- low-density non-crystalline InGaZnO4 (mass density 4.75 g/cm³), O atom (bonded to 3 In and 1 Zn at 2.09 to 2.23 Å), pristine, quenched model 2: LAK on r²SCAN geometries (remark: such values missed their lab check; a learned potential made the glass) C_Q (e²qQ/h) of ¹⁷O 2.92 MHz
- amorphous multicomponent oxide with In, Ga and Zn cations in a mole ratio of 2:2:1, O atom (bonded to 1 In, 1 Ga and 1 Zn; 2.79 Å from the defect) at interstitial H (charge -1; as a hydroxyl; nearest metals Ga at 2.4 Å, In at 2.6 Å, In at 2.6 Å, In at 2.6 Å and In at 2.9 Å): HSE06 on r²SCAN geometries (remark: such values missed their lab check; a learned potential made the glass; it may ionize in a larger cell; metals trap two of the electrons, and in HSE06 such forms are almost never as stable as charge +1) C_Q (e²qQ/h) of ¹⁷O 5.80 MHz
- amorphous multicomponent oxide with In, Ga and Zn cations in a mole ratio of 2:3:1, O atom (bonded to 3 In; 3.62 Å from the defect) at interstitial H (charge -1; as H on metal; nearest metals In at 1.8 Å, Ga at 1.8 Å, Zn at 2.8 Å, Ga at 3.0 Å and In at 3.1 Å): r2SCAN meta-GGA (remark: such values missed their lab check; a learned potential made the glass; usually not the lowest form at this charge) C_Q (e²qQ/h) of ¹⁷O 5.53 MHz, asymmetry η_Q of the quadrupole coupling tensor 0.09
- amorphous In-Ga-Zn oxide (In:Ga:Zn = 3:2:1), O atom (bonded to 1 In, 1 Ga and 1 Zn at 1.79 to 2.05 Å), defect-free, quenched sample 2: r²SCAN with semicore states (remark: such values missed their lab check; a learned potential made the glass) C_Q (e²qQ/h) of ¹⁷O 5.33 MHz
- amorphous In-Zn oxide (In:Zn = 1:3), O atom (bonded to 1 In and 3 Zn at 1.95 to 2.08 Å), defect-free, quenched sample 3: r2SCAN meta-GGA (remark: such values missed their lab check; a learned potential made the glass) C_Q (e²qQ/h) of ¹⁷O 2.02 MHz, asymmetry η_Q of the quadrupole coupling tensor 0.53
- amorphous multicomponent oxide with In, Ga and Zn cations in a mole ratio of 1:1:2, O atom (neighbours Zn at 1.96 Å (which has 4 O), In at 2.17 Å (4 O), In at 2.18 Å (6 O), In at 2.22 Å (5 O); 2.86 Å from the defect) at an O vacancy holding one H (charge +1; as H on metal; the missing O was bonded to 2 In and 2 Zn; nearest metals Zn at 1.9 Å, In at 2.1 Å, In at 2.5 Å, Zn at 3.0 Å and Ga at 3.4 Å): LAK on r²SCAN geometries (remark: such values missed their lab check; a learned potential made the glass) C_Q (e²qQ/h) of ¹⁷O 1.67 MHz, asymmetry η_Q of the quadrupole coupling tensor 0.61
- amorphous In-Ga mixed oxide with a molar In-to-Ga ratio of 2:1, O atom (bonded to 3 In and 1 Ga at 1.88 to 2.26 Å), pristine, quenched model 2: HSE06 on r²SCAN geometries (remark: such values missed their lab check; a learned potential made the glass) C_Q (e²qQ/h) of ¹⁷O -2.00 MHz
- amorphous multicomponent oxide with In, Ga and Zn cations in a mole ratio of 4:2:3, O atom (bonded to 4 In at 2.09 to 2.39 Å), pristine, quenched model 3: HSE06 on r²SCAN geometries (remark: such values missed their lab check; a learned potential made the glass) C_Q (e²qQ/h) of ¹⁷O 2.14 MHz
- amorphous multicomponent oxide with In, Ga and Zn cations in a mole ratio of 1:3:2, O atom (bonded to 2 In and 1 Ga at 1.80 to 2.09 Å), pristine, quenched model 4: r²SCAN with semicore states (remark: such values missed their lab check; a learned potential made the glass) C_Q (e²qQ/h) of ¹⁷O 4.39 MHz
- amorphous multicomponent oxide with In, Ga and Zn cations in a mole ratio of 2:1:1, O atom (bonded to 1 In, 2 Ga and 1 Zn; 3.59 Å from the defect) at interstitial H (charge -1; as H on metal; nearest metals Zn at 1.6 Å, Zn at 1.7 Å, In at 2.6 Å, Ga at 2.9 Å and Zn at 3.2 Å): HSE06 on r²SCAN geometries (remark: such values missed their lab check; a learned potential made the glass; usually not the lowest form at this charge; includes a lasting rearrangement of the glass) C_Q (e²qQ/h) of ¹⁷O -3.25 MHz
- amorphous In-Ga-Zn oxide (In:Ga:Zn = 3:1:1), O atom (bonded to 3 In and 1 Zn; 3.25 Å from the defect) at an O vacancy (charge +2; the missing O was bonded to 2 In and 2 Zn; nearest metals In at 2.2 Å, In at 2.3 Å, Zn at 2.4 Å, Zn at 2.8 Å and Zn at 3.0 Å): HSE06 on r²SCAN geometries (remark: such values missed their lab check; a learned potential made the glass) C_Q (e²qQ/h) of ¹⁷O 3.70 MHz
- amorphous Ga2O3, O atom (bonded to 3 Ga at 1.78 to 2.27 Å), pristine, quenched model 1: LAK on r²SCAN geometries (remark: such values missed their lab check; a learned potential made the glass; the sign means little, as η is near 1) C_Q (e²qQ/h) of ¹⁷O 5.48 MHz
- amorphous In-Ga mixed oxide with a molar In-to-Ga ratio of 3:1, O atom (bonded to 2 In and 1 Ga at 1.82 to 2.19 Å), pristine, quenched model 3: r2SCAN meta-GGA (remark: such values missed their lab check; a learned potential made the glass) C_Q (e²qQ/h) of ¹⁷O 5.02 MHz, asymmetry η_Q of the quadrupole coupling tensor 0.23
- amorphous multicomponent oxide with In, Ga and Zn cations in a mole ratio of 3:1:2, O atom (bonded to 3 In and 1 Zn; 3.77 Å from the defect) at an O vacancy (charge +2; the missing O was bonded to 4 In; nearest metals In at 2.0 Å, In at 2.3 Å, In at 2.4 Å, In at 2.4 Å and Ga at 3.3 Å): LAK on r²SCAN geometries (remark: such values missed their lab check; a learned potential made the glass; includes a lasting rearrangement of the glass) C_Q (e²qQ/h) of ¹⁷O -2.09 MHz
- amorphous multicomponent oxide with In, Ga and Zn cations in a mole ratio of 5:1:6, O atom (bonded to 2 In and 2 Zn; 3.76 Å from the defect) at interstitial H (charge +1; as a hydroxyl; nearest metals Zn at 2.6 Å, In at 2.7 Å, In at 2.7 Å, In at 2.9 Å and Zn at 2.9 Å): LAK on r²SCAN geometries (remark: such values missed their lab check; a learned potential made the glass) C_Q (e²qQ/h) of ¹⁷O 2.44 MHz
- amorphous multicomponent oxide with In, Ga and Zn cations in a mole ratio of 1:3:6, O atom (bonded to 3 Ga and 1 Zn; to 2 Ga and 1 Zn without the defect; 3.00 Å from the defect) at interstitial H (charge -1; as H on metal; nearest metals Zn at 1.6 Å, Ga at 2.4 Å, Zn at 2.8 Å, Zn at 2.9 Å and Zn at 3.0 Å): HSE06 on r²SCAN geometries (remark: such values missed their lab check; a learned potential made the glass; usually not the lowest form at this charge) C_Q (e²qQ/h) of ¹⁷O -3.00 MHz